First-principles data

amorphous SiO2 with 4.1×10¹⁴ OH/cm², RuO4 adsorbed on a full inhibitor layer of (dimethylamino)dimethyl(octyl)silane (bound by SiMe2(nOct)(NMe2) + H* → SiC10H23* + C2H7N; 2.8 per nm²), 1.45 nm² cell, gas at 10 Pa
functional: transition-state theory on HSE06-D3(BJ)//r2SCAN+rVV10
remark: not checked against measurements; one patch of a glass that a learned potential made; the slab has a lower form; with estimated vibrations
lg θ_eq for molecular adsorption at 250 °C, with no reactions considered: -6.2

amorphous HfO2 with 6.7 OH per nm², HfCl4 adsorbed on a full inhibitor layer of isopropanol (bound by iPrOH + OH* → C3H7O* + H2O; 5.0 per nm²), 1.19 nm² cell, gas at 10 Pa
functional: transition-state theory on optB88-vdW//r2SCAN+rVV10
remark: not checked against measurements; one patch of a glass that a learned potential made; with estimated vibrations
lg θ_eq for molecular adsorption at 250 °C, with no reactions considered: -7.6

clean W(110) surface, tris(methylcyclopentadienyl)yttrium adsorbed on a full inhibitor layer of (dimethylamino)trimethylsilane (bound by SiMe3(NMe2) → SiC5H14N* + ½ H2; 2.0 per nm²), less one molecule per cell,, 1.48 nm² cell, gas at 10 Pa
functional: transition-state theory on r2SCAN+rVV10
remark: not checked against measurements; with estimated vibrations
lg θ_eq for molecular adsorption at 250 °C, with no reactions considered: 0.0

bare TiN(100), bis(ethylcyclopentadienyl)ruthenium adsorbed on a full inhibitor layer of iodoethane (bound by EtI → C2H5* + I*; 1.7 per nm²), less one molecule per cell,, 1.78 nm² cell, gas at 10 Pa
functional: transition-state theory on r2SCAN+rVV10
remark: not checked against measurements; with estimated vibrations
lg θ_eq for molecular adsorption at 250 °C, with no reactions considered: -0.5